Simulation summary

Crystal & Space group & Case & experimental value & Functional & Remark & Result \\
\hline
CsTiO6Br & No. 149 & - & - & r²SCAN & - & average electron effective mass 0.79 m₀ \\
Ca2AlN4 & No. 139 & at the lattice parameters of Ca2AlO4 & - & r²SCAN & - & average DOS within approximately ±0.2 eV of the Fermi level 0.740 states/eV per atom \\
In4S4TeSe & No. 44 & - & - & GGA-PBEsol & - & average electron effective mass 0.23 m₀ \\
Sr4Ir2Pt2C3N & No. 69 & - & - & HSE & without LO-TO splitting & highest optical phonon frequency at Γ 922 cm-1 \\
SrAuZn & Imma & on the lattice of SrRhZn & - & r²SCAN & - & mean distance to the closest neighbouring atom 2.847 Å; Au-site bond length averaged over the 12 nearest neighbours 2.992 Å \\
MnGeO3 & Pmma & - & MnGeO3 (orthorhombic, Pbca): ordered moment 4.37 μB (for Mn, 1.1 K, Mn I site) & HLE17 & not the ground state & highest spin magnetic moment among all atomic sites 4.613 μB \\
Zr4Ag3In & No. 123 & - & - & r²SCAN & - & mean atomic volume 20.2 A^3/atom \\
GaCl2Br & No. 12 & external pressure of 1.5 GPa & - & r²SCAN & - & computed E_g 4.21 eV \\
KRbS & P42/mmc & - & - & r2SCAN+rVV10 & - & computed E_g (direct) 2.377 eV \\
Hf2AgCu & No. 99 & - & - & GGA-PBEsol & without LO-TO splitting & highest optical phonon frequency at Γ 173 cm-1 \\
HfTaTi2N4 & No. 65 & - & - & GGA-PBEsol & - & average DOS within approximately ±0.2 eV of the Fermi level 0.414 states/eV per atom; G_Hill 184.0 GPa; VRH Young's modulus 460.5 GPa; Poisson's ratio (Voigt–Reuss–Hill average) 0.251; longitudinal sound velocity v_l (polycrystalline) 7.293 km/s; S-wave velocity of the polycrystalline material 4.204 km/s \\
B3NP2 & No. 44 & uniaxial strain ε = +3.6% along [001] & - & GGA-PBEsol & - & computed E_g (direct) 0.943 eV \\
BaMg2O3 & No. 71 & - & - & HSE & - & mean atomic volume 13.2 A^3/atom \\
MnFeNiGa & No. 216 & - & - & TM & - & formation energy from the elements -0.25 eV per atom \\
HfTaNbC3 & P3m1 & +2.4% biaxial strain in the (11-20) plane, other dimensions held & - & HSEsol+SOC & - & average DOS within approximately ±0.2 eV of the Fermi level 0.231 states/eV per atom \\
Ca6S5 & No. 12 & - & - & HSE & - & mean separation ⟨d⟩ between sulfur and its 6 closest neighbors 2.843 Å \\
Mn3Pt2 & P4/mmm & - & - & r²SCAN & not the ground state; doubtful; without LO-TO splitting & highest optical phonon frequency at Γ 261 cm-1 \\
Rb2TeO2F4 & No. 87 & uniaxial strain ε = -2.4% along [001] & - & HSE06+BSE & - & binding energy E_b of the lowest-energy direct exciton 3.163 eV; optical gap (lowest bright exciton) 2.755 eV \\
NiAl2 & No. 63 & - & - & r²SCAN & - & ρ(300 K) 12.7 μΩ cm \\
Ta6Zn2GaAl3 & No. 5 & - & - & SevenNet-0 (machine-learned potential) & - & bulk modulus B_0 148 GPa \\
ScGa2Al2N5 & No. 160 & -1% equibiaxial strain in (0001) & - & r²SCAN & - & lowest zone-center optical phonon frequency (negative if imaginary) 59.68 cm-1 \\
Au5Ag & P4/mmm & - & - & GGA-PBEsol & - & basal-plane resistivity due to electron-phonon scattering at 300 K 2.473 μΩ cm; phonon resistivity ρ_ph parallel to c at T = 300 K 3.044 μΩ cm; λ 0.168; mean free path of electrons at 300 K 34.89 nm \\
ScRhS & No. 216 & - & - & HSE & - & average electron effective mass 0.11 m₀ \\
Y3ScIr4 & P4/mmm & - & - & vdW-DF-cx & - & computed E_g 0.00 eV \\